First-principles data

Calculations on Li6Ni9CoO20 (C2/m) with r²SCAN yield a ΔEf of -1.36 eV/atom.